Calculated properties

Formula & Case & Theory & Remark & O 1s binding energy shift in the initial-state approximation, relative to the O mean in the pristine film [eV] & Change in the atom's initial-state O 1s binding energy on introducing the defect [eV] \\
\hline
low-density amorphous InGaZnO4 (5.24 g/cm³) & O atom (neighbours Zn at 2.01 Å (which has 4 O), In at 2.09 Å (5 O), In at 2.14 Å (6 O), Zn at 2.16 Å (3 O); 2.92 Å from the defect) at an O vacancy with one H 2.8 Å away (charge -1; as H on metal; the missing O was bonded to 2 Ga and 2 Zn; the metals nearest to the vacant site are Ga at 1.5 Å, Ga at 1.6 Å, Zn at 2.5 Å, Zn at 2.8 Å and Ga at 3.6 Å) & DFT (r2SCAN) & not checked against measurements; a learned potential made the glass; metals trap two of the electrons, and in HSE06 such forms are almost never as stable as charge +1; without the cell's charged background, about 0.2 eV higher per unit of positive charge; with the core hole its sign may differ & -0.13 & 0.43 \\